Compound & System & Method & Remark & Stable charge state at the VBM of 4H-SiC [e] & Stable charge state for EF at the 4H-SiC conduction band minimum [e] \\
\hline
vacancy on the Si sublattice near the nitrided SiO2/4H-SiC interface on the polar faces & 3.2 Å into the 4H-SiC from interface 1, the Si face, (0001), of 4H-SiC against nitrided SiO2 & r2SCAN meta-GGA & one site in one model; shallow levels aren't counted; the defect moves or rebonds away from this site; its rebonding leaves an atom further out short of a bond & 2 & -3 \\
C-site vacancy in the interface region of Al2O3 on a 4H-SiC(0001) substrate & 5.9 Å into the 4H-SiC from interface 2, the C face, (000-1), of 4H-SiC against Al2O3, at a site bonded to 4 Si & HSE06 hybrid DFT & one site in one model; shallow levels aren't counted & 2 & -2 \\